Formula & Space group & Method & Density of electronic states at ε_F [per eV per atom] \\
\hline
ordered ScGa₀.₇₅Al₀.₂₅ & Pmm2, No. 25 & r2SCAN & 0.70 \\
LaMnGa₆ & P4/mmm, No. 123 & r2SCAN & 0.31 \\
Zr₂Ni₃ & Fdd2, No. 43 & r2SCAN & 0.66 \\
La₂PtAu₃Zn₄ & P-4m2, No. 115 & r2SCAN & 0.57 \\